First-principles data

In4AsBi3 in R3m | LDA | density of states within about 0.2 eV of the Fermi level 0.100 states/eV per atom